Simulation summary

Compound & Space group & Case & measured & Theory & Remark & Result \\
\hline
BiSbTe$_{3}$ & - & 2D form & - & HSE06 & - & calculated band gap 1.15 eV \\
Pt$_{3}$SSe$_{5}$ & P31m, #157 & 2D form, 3 layers & - & HSE06 & doubtful & ionization energy 5.22 eV \\
Si (silicon) & - & (111) surface, 9.4 Å film, hydrogen-capped & bulk Si (Fd-3m): band gap 1.1 eV (bulk) & GGA-PBE & - & calculated band gap 1.12 eV \\
In$_{2}$SeS & Cm, #8 & 2D form, 1 layer & - & PBE+D3(BJ) & doubtful & ionization energy 6.13 eV \\